First-principles data

HfSe (space group No. 129) was studied in r2SCAN+D3(BJ), where its lattice constant a equals 3.548 Å, its c-axis lattice parameter equals 6.206 Å, its D_calc equals 10.95 g/cc, its average distance from each atom to its closest neighbor equals 2.709 Å and its average distance d_avg from Se to the 5 nearest atoms equals 2.758 Å.

KNa₂BN₂ (space group No. 139) was studied in DD-r2SCANH, where its calculated direct band gap equals 4.879 eV.

Within r²SCAN, Pd2Co3In3 (space group P-62m) is found to have a density of states within about 0.2 eV of the Fermi energy of 0.485 states/eV per atom, a spin polarization near E_F of -31.44 % and a largest atomic spin magnetic moment of 1.744 μ_B.

Pt₂RhAl (space group No. 123) was studied in MACE-MPA-0 (machine-learned potential), where its elastic stiffness constant C44 equals 127.6 GPa, its ν_H equals 0.317, its polycrystalline longitudinal sound velocity equals 4.891 km/s, its transverse sound velocity v_t of the polycrystalline aggregate equals 2.531 km/s and its Θ_D (elastic) equals 343.9 K.

Within HSE06, HfZr₄ (space group No. 71) (-1% biaxial strain in the (010) plane) (remark: without LO-TO splitting) is found to have a highest Γ-point phonon frequency of 185 cm-1.

Sc₂S₂Te (space group No. 71) (+1.5% biaxial strain in the (100) plane) was studied in PBEsol, where its cell volume per atom equals 24.6 Å3/atom.

Within SevenNet-0 (machine-learned potential), Mg₃NSb (space group No. 221) (-0.8% biaxial strain in the (001) plane) is found to have a cell volume per atom of 16.7 Å3/atom.

Within PBEsol, Cr₂B (space group No. 140) is found to have a density of states within about 0.4 eV of the Fermi energy of 0.821 states/eV per atom.

Within PET-OMat-S (machine-learned potential), Zn2SeS (space group P-4m2) (2 + 2 superlattice) is found to have a cell volume per atom of 21.9 Å3/atom.

Within M08-SO, YSF (space group Pnma) (-3% biaxial strain in the (001) plane) is found to have a calculated direct band gap of 6.834 eV.

Within r²SCAN, Nb₅Mo (space group No. 123) is found to have an electron-phonon resistivity at 300 K of 17.0 micro-ohm cm.

Nb₃Au₂ (space group No. 139) (+3% uniaxial strain along [100]) was studied in OFR2, where its density of states within about 0.2 eV of the Fermi energy equals 0.668 states/eV per atom, its elastic strain energy equals 5.933 meV per atom and its σ_uniaxial (tensile > 0) equals 3.592 GPa.

Within r²SCAN, NaNbS₃ (space group No. 148) is found to have a harmonic average of the effective mass of holes over crystal directions of 0.867 m_0.

Within HSE06, NbRuIrCo (space group No. 47) (at 1.5 GPa) is found to have a minimum optical phonon frequency ω_min at the Γ point (imaginary modes negative) of 154.2 cm-1.

L12 TaIr3 (space group Pm-3m) (at 6 GPa) was studied in PBEsol (remark: without LO-TO splitting), where its highest Γ-point phonon frequency equals 187 cm-1.

Mn₃Ir (space group No. 221) was studied in LDA (remark: doubtful), where its E_form equals -0.08 eV atom⁻¹.

Within vdW-DF, Sc₂RuCo₃ (space group No. 166) is found to have a density of states within about 0.2 eV of the Fermi energy of 1.141 states/eV per atom, a spin polarization near E_F of -31.89 % and a largest atomic spin magnetic moment of 0.776 μ_B.

CuAu-I-type PtMn (+1.6% uniaxial strain along [001], other dimensions held) was studied in rev-vdW-DF2, where its total magnetic moment per atom equals 0.00 μ_B/atom.

Ta₄W₂Ti₃ (space group No. 164) was studied in HSE06, where its calculated energy band gap equals 0.00 eV.

ZrNbSiC (space group No. 187) was studied in r²SCAN, where its electron-phonon resistivity at 300 K equals 47.0 micro-ohm cm.

Within PBEsol, CaSrSeTe (space group No. 160) is found to have a m_e* of 0.35 m_0.

VMnCd (space group No. 107) was studied in HSE06, where its Θ_D (elastic) equals 447.1 K.

Within PBEsol, InAl2P3 (space group P3m1) (at 1 GPa) is found to have a cell volume per atom of 21.7 Å3/atom.

Within PET-OMat-S (machine-learned potential), Sr₂Mg₂PdPtSi₄ (space group No. 21) (+1.5% biaxial strain in the (100) plane) is found to have a cell volume per atom of 20.2 Å3/atom.